Calculated properties

According to HSE06 ΔSCF on r2SCAN geometries, an O atom (neighbours Ga at 1.86 Å (which has 4 O), In at 2.15 Å (6 O), In at 2.16 Å (5 O); 2.57 Å from the defect) at interstitial H (charge -1; as H on metal; nearest metals Zn at 1.7 Å, Ga at 1.7 Å, Ga at 3.1 Å, In at 3.4 Å and In at 3.4 Å) in a-InGaZnO4 (remark: not checked against measurements; a learned potential made the glass; usually not the lowest form at this charge; includes a lasting rearrangement of the glass; without the cell's charged background, about 0.2 eV higher per unit of positive charge) has a core-level O 1s binding-energy shift (relative to its element's mean in the defect-free film) of -0.41 eV. At the r2SCAN ΔSCF level, H_i–H_i in tetragonal hafnium orthosilicate (HfSiO4) (space group I41/amd, no. 141) (charge 0, atom: O with 1 Si at 1.62 Å and 2 Hf at 2.21 to 2.28 Å, 1.9 Å from the defect) (remark: such values missed their lab check) shows a core-level O 1s binding-energy shift (relative to the perfect crystal) of -0.39 eV, an initial-state part of the O 1s shift (relative to the perfect crystal) of -0.34 eV and a final-state (screening) part of the O 1s shift (relative to the perfect crystal) of -0.05 eV. According to HSE06 ΔSCF on r2SCAN+rVV10 geometries, an O atom (in C12H29HfO4; bonded to H, C and Hf; donating an H bond to O) of reacted Hf(OiPr)4 (turned into C12H29HfO4 (with H from the slab, on O)) on α-cristobalite SiO2(101) with 4.9 single silanols per nm² (coverage 0.61 per nm²) (remark: not checked against measurements; other products may be lower) has a core-level O 1s binding-energy shift (relative to O bonded to C and Hf in gaseous Hf(OiPr)4) of 2.07 eV. At the r2SCAN ΔSCF on HSE06 geometries level, an O atom (bonded to 1 H at 0.98 Å and 2 Si at 1.77 to 1.78 Å; bonded to the added H; 4.8 Å into the amorphous SiO2 from the interface) at interstitial H (charge +1; 5.4 Å into the amorphous SiO2 from the interface) in a stack of atomistic model 2 of SiO2 on the (001) surface of silicon (remark: atoms' shifts narrowly missed their lab check; one small model of the interface; a final state kept from drawing electrons into an empty level) shows a core-level O 1s binding-energy shift (relative to the mean line inside the amorphous SiO2 without the defect) of 3.97 eV. According to r2SCAN ΔSCF, an O atom (of a hydroxyl; neighbours Ga at 1.89 Å (which has 5 O), In at 2.22 Å (6 O); H at 0.995 Å; 0.99 Å from the defect) at interstitial H (charge +1; as a hydroxyl; nearest metals Ga at 2.4 Å, Ga at 2.5 Å, In at 2.6 Å, In at 2.9 Å and In at 3.1 Å) in a-InGaO (In:Ga = 1:2) (remark: a learned potential made the glass; without the cell's charged background, about 0.2 eV higher per unit of positive charge) has a core-level O 1s binding-energy shift (relative to its element's mean in the defect-free film) of 0.61 eV. According to HSE06 ΔSCF on r2SCAN geometries, an O atom (of a hydroxyl; neighbours In at 2.24 Å (which has 6 O), In at 2.39 Å (5 O), In at 2.44 Å (6 O); H at 0.993 Å; 0.99 Å from the defect) at interstitial H (charge -1; as a hydroxyl; nearest metals In at 2.5 Å, In at 2.7 Å, Zn at 2.8 Å, Zn at 2.8 Å and In at 2.9 Å) in a-In–Ga–Zn–O with cation ratio In:Ga:Zn = 2:1:1 (remark: a learned potential made the glass; the structure isn't a minimum in HSE06; metals trap two of the electrons, and in HSE06 such forms are almost never as stable as charge +1; includes a lasting rearrangement of the glass; without the cell's charged background, about 0.2 eV higher per unit of positive charge) has a core-level O 1s binding-energy shift (relative to its element's mean in the defect-free film) of 1.21 eV.